bare tungsten(110), reaction Al(iBu)3 → Al(iBu)2* + iBu* (Al(iBu)3 = triisobutylaluminium) at a full inhibitor layer of (dimethylamino)trimethylsilane (bound by SiMe3(NMe2) → SiC5H14N* + ½ H2; 2.0 per nm²), less one molecule per cell,, slab cell with a surface area of 1.48 nm² by r2SCAN+rVV10 (remark: not checked against measurements; from a constrained structure, not a true saddle) → transition-state energy (relative to the separated reactants) -2.03 eV, shift of the transition-state energy by the inhibitor (inhibited less uninhibited surface, each at its best site) 1.00 eV
bare TiN(100) surface, reaction NiCp2 → Ni(C5H5)* + C5H5* (NiCp2 = bis(cyclopentadienyl)nickel) at a full inhibitor layer of butanethiol (bound by BuSH → C4H9S* + ½ H2; 5.6 per nm²), less one molecule per cell,, slab cell with a surface area of 1.78 nm² by rev-vdW-DF2//r2SCAN+rVV10 (remark: not checked against measurements; from a constrained structure, not a true saddle; the inhibitors move aside, over an unknown barrier; the reference layer relaxed to a lower form) → transition-state energy (relative to the separated reactants) 3.91 eV, activation barrier (from the adsorbed state) 4.32 eV, shift of the transition-state energy by the inhibitor (inhibited less uninhibited surface, each at its best site) 5.42 eV
hydroxylated m-HfO₂(1̄11) (2.3 terminal OH/nm², 2.3 bridging OH/nm²), reaction O-H* + Ru(EtCp)2 → O-Ru(EtCp)* + EtCpH (Ru(EtCp)2 = bis(ethylcyclopentadienyl)ruthenium) at a full inhibitor layer of aniline (bound by aniline + OH* → C6H6N* + H2O; 4.6 per nm²), less one molecule per cell,, slab cell with a surface area of 1.31 nm² by HSE06-D3(BJ)//r2SCAN+rVV10 (remark: not checked against measurements; from a constrained structure, not a true saddle) → transition-state energy (relative to the separated reactants) 5.73 eV, activation barrier (from the adsorbed state) 6.57 eV, shift of the transition-state energy by the inhibitor (inhibited less uninhibited surface, each at its best site) 4.76 eV
a-SiO₂ with a surface OH coverage of 4.1 per nm², reaction Mo(MeCp)(CO)2(NO) → Mo(MeCp)(CO)(NO)* + CO (Mo(MeCp)(CO)2(NO) = dicarbonyl(methylcyclopentadienyl)(nitrosyl)molybdenum) at a full inhibitor layer of acetic acid (bound by AcOH + OH* → C2H3O2* + H2O; 3.4 per nm²), slab cell with a surface area of 1.45 nm² by HSE06-D3(BJ)//r2SCAN+rVV10 (remark: not checked against measurements; an unconfirmed saddle; one patch of a glass that a learned potential made; the slab has a lower form) → transition-state energy (relative to the separated reactants) 1.28 eV, activation barrier (from the adsorbed state) 2.05 eV, shift of the transition-state energy by the inhibitor (inhibited less uninhibited surface, each at its best site) 0.50 eV
Ru(0001), with a quarter layer of O in hcp hollows (2×2), reaction MoO2Cl2 → MoO2Cl* + Cl* at a full inhibitor layer of butanethiol (bound by BuSH → C4H9S* + ½ H2; 5.7 per nm²), 1.76 nm² cell by r2SCAN+rVV10 (remark: not checked against measurements; from a constrained structure, not a true saddle; the inhibitors move aside, over an unknown barrier; the top may be a constrained point on the way into the layer) → transition-state energy (relative to the separated reactants) 0.98 eV
bare Cu(111), reaction CCTBA → Co2(CO)5(C6H10)* + CO* (CCTBA = dicobalt hexacarbonyl tert-butylacetylene) at a full inhibitor layer of aniline (bound by aniline → C6H6N* + ½ H2; 5.4 per nm²), less one molecule per cell,, 1.48 nm² cell by r2SCAN+rVV10 (remark: not checked against measurements; a higher saddle may lie on the way; a surface atom is drawn up, over an unknown barrier; an unconfirmed saddle) → transition-state energy (relative to the separated reactants) 2.23 eV, activation barrier (from the adsorbed state) 3.02 eV